{"compound": "charge-compensated Nb-doped polar orthorhombic ZrO₂ (Pca2_1) with Nb on 12.5% and vacancies on 3.12% of the cation sites", "system": "0 GPa, Zr₂₇Nb₄O₆₄ quasirandom supercell, single configuration, single domain, 1-axis on the long axis, 3-axis on the polarization vector as defined from cubic fluorite", "method": "DFT (LDA)", "remark": "not checked against measurements", "piezoelectric constant d33 [pm/V]": -3.4, "piezoelectric constant d31 [pm/V]": -1.9, "piezoelectric constant d32 [pm/V]": -2.9, "piezoelectric constant d15 [pm/V]": -2.5, "piezoelectric constant d24 [pm/V]": 8.1, "piezoelectric constant d33,f of a clamped film (along c) [pm/V]": -5.05}
{"compound": "the gas-phase ion-pair formation e⁻ + ZnMe(NEt2) → Zn(NEt2)⁺ + CH3⁻ + e⁻", "method": "r²SCAN-D4//ωB97X-D3(BJ)", "remark": "not checked against measurements", "thermochemical threshold energy at 0 K [eV]": 10.16}